First-principles data

According to DFT-LDA, SrYIr4 (space group F-43m, cubic) (in the unit cell of CaYIr4) has a computed band gap of 0.00 eV.